DFT results

[PBEsol] YNi2Si2 (space group I4/mmm): formation energy from the elements = -0.93 eV atom⁻¹
[r2SCAN] monoclinic Sr-Ca-Ag-Zn compound Sr5CaAg4Zn2 (space group C2/m, #12) (remark: without LO-TO splitting): highest phonon wavenumber at q = 0 (without LO–TO splitting) = 154 1/cm
[PBEsol] orthorhombic aluminum gallium nitride AlGaN2 (space group Cmmm, #65): volume per atom = 11.4 Å³/atom
[PBEsol] monoclinic rubidium tin magnesium telluride Rb2SnMg2Te4 (space group C2/m, #12): calculated smallest direct gap = 1.360 eV